Calculated properties

Task: estimate the r²SCAN on an unrelaxed geometry taken from a crystal result for gaseous Ti(C12H14NO)2(NMe2)2 (C12H14NO has SMILES CC([O-])=CC(C)=Nc1ccc(C)cc1) (from the crystal with space group P21/c, 4 formula units per primitive cell, hypothetical packing copied from the Hf analogue).
Answer: relative energy of S = 1, referenced to S = 0 148 kJ/mol